Calculated properties

amorphous In-Ga oxide (In:Ga = 1:2), H atom (neighbours Ga at 1.59 Å (which has 3 O), Ga at 2.00 Å (4 O); nearest O at 2.52 and 2.55 Å) at an O vacancy holding one H (charge -1; as H on metal; the missing O was bonded to 3 Ga; nearest metals Ga at 1.6 Å, Ga at 2.1 Å, Ga at 2.9 Å, In at 3.1 Å and In at 3.4 Å) by r2SCAN (remark: such values missed their lab check, which had only other elements; a learned potential made the glass; metals trap two of the electrons, and in HSE06 such forms are almost never as stable as charge +1; includes a lasting rearrangement of the glass) -> quadrupole coupling C_Q of ²H 0.084 MHz, field-gradient asymmetry η 0.11
amorphous form of Ga$_2$O$_3$, H atom (neighbours Ga at 1.60 Å (which has 3 O), Ga at 1.98 Å (4 O); nearest O at 2.62 and 2.64 Å) at an O vacancy holding two H (charge 0; as two H on metals; the missing O was bonded to 3 Ga; nearest metals Ga at 1.7 Å, Ga at 2.1 Å, Ga at 2.9 Å, Ga at 3.2 Å and Ga at 3.5 Å) by HSE06 on r2SCAN geometries (remark: such values missed their lab check, which had only other elements; a learned potential made the glass) -> quadrupole coupling C_Q of ²H 0.071 MHz, field-gradient asymmetry η 0.31